Computed values

Q: What does PBEsol give for fluorite MgF2?
A: The electron effective mass is 0.49 m_e.

Task: estimate the PBE result for rhombohedral Nb2CSi (R-3m, No. 166).
Answer: density 6.576 g/cm³, mean distance to the nearest neighbour 2.331 Å, lattice constant a 3.178 Å, lattice constant c 19.57 Å and mean distance from the Nb site to its 3 nearest neighbours 2.184 Å